DFT results

Ga1 In1 O4 Zn1 (P2/m), (V_In + V_O) complex, Ga and Zn ordered in rows, charge 0, spin 1/2, on the In site with 6 O at a mean 2.19 Å and the O site with 3 In and 1 Zn at a mean 2.12 Å, about Cs symmetry by DD-PBE0 on HSE06 geometries => integrated spin density summed over all Ga sites 0.00 electrons, integrated spin density summed over all In sites -0.01 electrons, integrated spin density summed over all O sites 1.00 electrons, integrated spin density summed over all Zn sites 0.01 electrons